When the reaction Al-N + H2O → Al-OH + H-N of one molecule with one Al-N bond in amorphous-phase Al3O3N (at one 1.88 Å bond picked for a low product, with the attacked Al bonded to 4 O and 1 N, and the leaving N to 4 Al at angles of 89°, 109° and 110° to the bond) is calculated with r2SCAN+rVV10 (remark: this method missed its lab check on reaction energies; a learned potential made the glass; other bonds change too; the search is unsure in glasses with a metal; the molecule splits at another bond first; the attacked bond doesn't fully break), the reaction energy (from the free gas and the empty glass, negative if favourable) is -1.28 eV.
We ran optB88-vdW//r2SCAN+rVV10 on the reaction O-H* + PCl3 → O-PCl2* + HCl on dried amorphous SiO2, with strained, exposed Si and 1.4 free OH per nm² (1.45 nm² cell) (remark: not checked against measurements; one patch of a glass that a learned potential made; the slab has a lower form) and found that its reaction energy (from the separated reactants to the adsorbed products) is -0.76 eV, its reaction energy (from the separated reactants to the separated products) is -0.50 eV and its desorption energy of the gaseous product is 0.27 eV.
We ran r2SCAN+rVV10//rev-vdW-DF2 on H2O* → OH* + H* on acac-precovered Ru(10-15) (1.8 acac/nm²) (1.69 nm² cell, acac: acetylacetonate) (remark: not checked against measurements) and found that its reaction energy (each species adsorbed separately) is -0.55 eV.
We ran optB88-vdW//rev-vdW-DF2 on the reaction SiC* → C* + Si* on Mo(110) (remark: not checked against measurements) and found that its reaction energy (each species adsorbed separately) is -0.32 eV.
We ran ωB97M-V//r2SCAN+rVV10 on the reaction [C5H7O2]* + AlMe2(OiPr) → Me* + [C5H7O2]AlMe(OiPr)* (AlMe2(OiPr) = isopropoxodimethylaluminium) at a full inhibitor layer of acetylacetone (enol) (bound by Hacac + OH* → C5H7O2* + H2O; 3.6 per nm²), less one molecule per cell, on amorphous Al2O3 with 7.2 OH/nm² (1.11 nm² surface unit cell) (remark: not checked against measurements; one patch of a glass that a learned potential made; the slab has a lower form) and found that its reaction energy (from the separated reactants to the adsorbed products) is -0.97 eV.
When SiBr2Cl2* → SiBr2Cl* + Cl* on the Si-terminated (10-11) surface of hexagonal MoSi2 is calculated with rev-vdW-DF2 (remark: not checked against measurements; the surface itself rearranges), the reaction energy (each species adsorbed separately) is -0.91 eV.
When Ta(CH3O)5* + H* → Ta(CH3O)4* + CH3OH* on Al-terminated Al3Ta(110) is calculated with RPBE//rev-vdW-DF2 (remark: this method puts whole depositions too far uphill), the reaction energy (each species adsorbed separately) is 0.60 eV.
When AlBrI* -> AlI* + Br* on γ-TiAl(110) with Al termination is calculated with RPBE//rev-vdW-DF2 (remark: this method puts whole depositions too far uphill), the reaction energy (each species adsorbed separately) is 0.18 eV.
When the reaction Ir(C2H4)2(Cp)* → Ir(C2H4)2* + (Cp)* on Ir(211) is calculated with rev-vdW-DF2 (remark: this method puts whole depositions too far uphill), the reaction energy (each species adsorbed separately) is -2.06 eV.
When the reaction CH3NH* → CH2NH* + H* on Al/Rh-terminated RhAl(110) is calculated with RPBE//rev-vdW-DF2 (remark: not checked against measurements), the reaction energy (each species adsorbed separately) is 0.33 eV.
When the reaction EtSH → SH* + C2H5* (EtSH = ethanethiol) on clean Cu(111) surface (0.88 nm² surface unit cell) is calculated with RPBE//r2SCAN+rVV10 (remark: not checked against measurements), the reaction energy (from the separated reactants to the adsorbed products) is 0.48 eV.
When CH2CH dissociation into CH2 and CH on the Si-terminated (011) surface of MnP-type RhSi (lattice axes b < a < c) is calculated with rev-vdW-DF2 (remark: not checked against measurements), the reaction energy (each species adsorbed separately) is 0.91 eV.